First-principles data

formula; symmetry; method; E_mix (ref. Ge3C and Si3C, both P-4m2) [meV/atom]
Si2GeC; P-4m2; PET-OMAD-S (machine-learned potential); -53.26